Simulation summary

* triclinic Mg4CdHgSe6 [P1]: mBJ m_e* 0.27 m_0